First-principles data

Mo(110) (bare) versus SiOCH, represented by methylated amorphous SiO2 with 2.8 Si–CH3 and 1.4 OH per nm², initial uptake of bis(ethylcyclopentadienyl)ruthenium after the inhibitor butanal (100 Pa; a full layer wherever it stays), precursor pressure at the surface 10 Pa | transition-state theory on optB88-vdW//r2SCAN+rVV10 (no better than guessing on published processes) (remark: r2SCAN+rVV10 missed its lab check on sticking probabilities; first steps on ideal surfaces, not a film's selectivity; one patch of a glass that a learned potential made; the limits are for a further step that takes 1 s or no time; the slab may have a lower form; this approach missed its lab check on selectivity; uptake on Mo(110) may be too high; uptake on SiOCH may be too high) | log10 uptake-rate ratio, Mo(110) over SiOCH, at 150 °C (lower bound): -17.2 | upper limit of the log10 uptake-rate ratio Mo(110)/SiOCH at 150 °C: -13.5